formula, space group, system, theory, remark, result
single Al atom on freestanding pristine monolayer GaS, -, -, RPBE on r²SCAN+rVV10 geometries, the same calculation in r2SCAN+rVV10 missed its lab check, "E_ads at the most favorable site, referenced to the isolated atom, positive for binding 0.59 eV; ΔETS for atom permeation, referenced to the gas-phase atom 1.05 eV"
"lone tungsten (W) atom on free-standing monolayer h-BN with an isolated B vacancy, lattice stretched 2% in both in-plane directions", -, -, HSE06+rVV10 on r²SCAN+rVV10 geometries, the same calculation in r2SCAN+rVV10 missed its lab check, "E_ads at the most favorable site, referenced to the isolated atom, positive for binding 10.79 eV; ΔETS for atom permeation, referenced to the gas-phase atom -9.65 eV; ΔE_min (ref. adatom on pristine sheet) -10.43 eV; transition-state energy for passing through the sheet, relative to an adatom on the pristine sheet -9.29 eV"
copper, No. 225, "interstitial B paired with Mg substituting for Cu, supercell, N_sites = 108", r2SCAN meta-GGA, not checked against measurements; the lone B has another site of nearly the same energy, binding energy of the lowest-energy configuration found (positive = attractive) 0.190 eV
isolated Nb atom on suspended pristine bilayer SiO2 (hexagonal), -, -, HSE06+rVV10 on r²SCAN+rVV10 geometries, the same calculation in r2SCAN+rVV10 missed its lab check, "E_ads at the most favorable site, referenced to the isolated atom, positive for binding 1.05 eV; ΔETS for atom permeation, referenced to the gas-phase atom 0.26 eV"
aluminum, No. 225, "interstitial H paired with Cu substituting for Al, cell with 108 lattice sites, defect–defect distance 3.27 Å, 2 bridging host atoms, H 4-fold coordinated to Al", RPBE on rescaled r²SCAN geometries, "not checked against measurements; takes r2SCAN's k-mesh correction, which is too large for this functional", binding energy (positive for attraction) 0.011 eV
single K atom on free-standing monolayer 1H-WSe2 with a single W vacancy, -, -, r²SCAN+rVV10, this method missed its lab check, "E_ads at the most favorable site, referenced to the isolated atom, positive for binding 2.95 eV; ΔETS for atom permeation, referenced to the gas-phase atom -0.18 eV; adsorption energy at the most stable site relative to bulk K, negative if more stable than the bulk -2.03 eV; transition-state energy for passing through the sheet, relative to bulk K 0.74 eV; ΔE_min (ref. adatom on pristine sheet) -1.73 eV; transition-state energy for passing through the sheet, relative to an adatom on the pristine sheet 1.04 eV"
single Zn atom adsorbed on a free-standing 1H-MoS2 monolayer containing one substitutional Nb at one Mo site, -, -, r²SCAN+rVV10, this method missed its lab check, "E_ads at the most favorable site, referenced to the isolated atom, positive for binding 1.02 eV; ΔETS for atom permeation, referenced to the gas-phase atom 4.16 eV; adsorption energy at the most stable site relative to bulk Zn, negative if more stable than the bulk 0.67 eV; transition-state energy for passing through the sheet, relative to bulk Zn 5.85 eV; ΔE_min (ref. adatom on pristine sheet) -0.83 eV; transition-state energy for passing through the sheet, relative to an adatom on the pristine sheet 4.36 eV"
copper dialuminide, No. 140, "interstitial C paired with interstitial H, 96-site supercell of the θ phase, d(C–H) = 3.86 Å, 1 host atom adjacent to both, CN(C–Al) = 5, CN(H–Al) = 2", PBEsol on rescaled r²SCAN geometries, not checked against measurements, binding energy (positive for attraction) 0.135 eV